Formula	Case	Method	Remark	Average static electronic dipole polarizability [Å³]
gaseous IrCp(CO)(NH3)	name: ammine(carbonyl)(cyclopentadienyl)iridium	ωB97M-V without VV10//ωB97X-D3(BJ)	not checked against measurements	17.3
gaseous Sb(OEt)	name: ethoxoantimony	ωB97M-V without VV10//ωB97X-D3(BJ)	not checked against measurements	11.0
gaseous PCl4	name: phosphorus tetrachloride	ωB97M-V without VV10//ωB97X-D3(BJ)	not checked against measurements	13.3
gaseous LuCl	name: lutetium monochloride	ωB97M-V without VV10//ωB97X-D3(BJ)	not checked against measurements	15.6
gaseous SiH2(NH2)	name: amidodihydridosilicon	ωB97M-V without VV10//ωB97X-D3(BJ)	not checked against measurements	6.58
gaseous CrF3	name: chromium trifluoride	ωB97M-V without VV10//ωB97X-D3(BJ)	not checked against measurements	4.38
gaseous SiMe(OH)2	name: dihydroxo(methyl)silicon	ωB97M-V without VV10//ωB97X-D3(BJ)	not checked against measurements	8.01
gaseous TaO(OH)	name: hydroxooxotantalum	ωB97M-V without VV10//ωB97X-D3(BJ)	not checked against measurements; spin-contaminated	10.2
gaseous MoH2F2	name: difluorodihydridomolybdenum	ωB97M-V without VV10//ωB97X-D3(BJ)	not checked against measurements; a ground state's spin is unsure	6.22
gaseous SnF4(NH3)	name: amminetetrafluorotin	ωB97M-V without VV10//ωB97X-D3(BJ)	not checked against measurements	6.79
gaseous TiCp2Cl2	name: dichlorobis(cyclopentadienyl)titanium	ωB97M-V without VV10//ωB97X-D3(BJ)	not checked against measurements	24.6
gaseous Ta(NtBu)(NEtMe)3	name: (tert-butylimido)tris(ethylmethylamido)tantalum (TBTEMT)	ωB97M-V without VV10//ωB97X-D3(BJ)	not checked against measurements	36.2
gaseous TaCl(OH)	name: chloro(hydroxo)tantalum	ωB97M-V without VV10//ωB97X-D3(BJ)	not checked against measurements; a ground state's spin is unsure	10.2
gaseous SrCl2	name: strontium dichloride	ωB97M-V without VV10//ωB97X-D3(BJ)	not checked against measurements	8.93
gaseous Hf(vinyl)Cl3	name: trichloro(vinyl)hafnium	ωB97M-V without VV10//ωB97X-D3(BJ)	not checked against measurements	15.8
gaseous IrCp(C2H4)(CO)	name: carbonyl(cyclopentadienyl)(ethylene)iridium	ωB97M-V without VV10//ωB97X-D3(BJ)	not checked against measurements	18.7